First-principles data

According to r2SCAN, Na₃HgBiO (space group Cmcm) has a net spin moment of 0.00 μ_B/atom.